Simulation summary

According to r2SCAN shifted to the HSE06 gap, K2CdPdO4 in P2/m has a refractive index at long wavelengths of 2.24, an electronic permittivity of 5.02, a refractive index at 589 nm of 2.42, a birefringence at long wavelengths of 0.294, a birefringence at 589 nm of 0.422 and an onset of direct absorption at 1 per μm of 2.27 eV.

According to r2SCAN+rVV10 shifted to the HSE06 gap, NaMn(SCN)3·3H2O in P-3 has a refractive index at long wavelengths of 1.81, an electronic permittivity of 3.28, a refractive index at 589 nm of 1.86, a birefringence at long wavelengths of 0.187, a birefringence at 589 nm of 0.212 and a Abbe number of 23.

According to r2SCAN+U+rVV10 shifted to the HSE06 gap, PbMnH2Cl8 in C2/m has a refractive index at long wavelengths of 2.08, an electronic permittivity of 4.33, a refractive index at 589 nm of 2.30, a birefringence at long wavelengths of 0.190, a birefringence at 589 nm of 0.263 and an onset of direct absorption at 1 per μm of 1.83 eV.

According to r2SCAN+U shifted to the HSE06 gap, K$_2$CePuO$_4$ in P2/m has a refractive index at long wavelengths of 1.97, an electronic permittivity of 3.87, a refractive index at 589 nm of 2.09, a birefringence at long wavelengths of 0.200, a birefringence at 589 nm of 0.299 and an onset of direct absorption at 1 per μm of 2.38 eV.

At the r2SCAN+rVV10 shifted to the HSE06 gap level, SrZnSnSe4 in Ama2 shows a refractive index at long wavelengths of 2.50, an electronic permittivity of 6.26, a refractive index at 589 nm of 2.72, a birefringence at long wavelengths of 0.240, a birefringence at 589 nm of 0.322 and an onset of direct absorption at 1 per μm of 2.74 eV.

According to r2SCAN shifted to the HSE06 gap, TlAlO2 in Fd-3m has a refractive index at long wavelengths of 2.13, an electronic permittivity of 4.55, a refractive index at 589 nm of 2.23, a Abbe number of 15, an onset of direct absorption at 1 per μm of 3.71 eV and a calculated onset above band gap of 0.27 eV.

According to r2SCAN+U+rVV10 shifted to the HSE06 gap, (NH$_3$OH)$_2$TiF$_6$·2H$_2$O in P2$_1$/c has a refractive index at long wavelengths of 1.51, an electronic permittivity of 2.29, a refractive index at 589 nm of 1.52, a birefringence at long wavelengths of 0.042, a birefringence at 589 nm of 0.042 and a Abbe number of 63.

According to r2SCAN+U+rVV10 shifted to the HSE06 gap, Mn$_2$Br$_3$F in C2/m has a refractive index at long wavelengths of 1.80, an electronic permittivity of 3.25, a refractive index at 589 nm of 1.84, a birefringence at long wavelengths of 0.019, a birefringence at 589 nm of 0.021 and a Abbe number of 32.

According to r2SCAN shifted to the HSE06 gap, Pa$_2$N$_3$F in C2/m has a refractive index at long wavelengths of 2.78, an electronic permittivity of 7.70, a refractive index at 589 nm of 2.99, a birefringence at long wavelengths of 0.059, a birefringence at 589 nm of 0.077 and a Abbe number of 9.5.

According to r2SCAN+U shifted to the HSE06 gap, MgNiSi2O6 in C2/c has a refractive index at long wavelengths of 1.70, an electronic permittivity of 2.91, a refractive index at 589 nm of 1.72, a birefringence at long wavelengths of 0.018, a birefringence at 589 nm of 0.020 and a Abbe number of 68.

According to r2SCAN+rVV10 shifted to the HSE06 gap, SrPb$_3$Br$_8$ in R-3m has a refractive index at long wavelengths of 2.07, an electronic permittivity of 4.30, a refractive index at 589 nm of 2.16, a birefringence at long wavelengths of 0.088, a birefringence at 589 nm of 0.099 and a Abbe number of 17.

At the r2SCAN+rVV10 shifted to the HSE06 gap level, Cs4HfS4 in I-42m shows a refractive index at long wavelengths of 1.91, an electronic permittivity of 3.66, a refractive index at 589 nm of 1.98, a birefringence at long wavelengths of 0.010, a birefringence at 589 nm of 0.010 and a Abbe number of 19.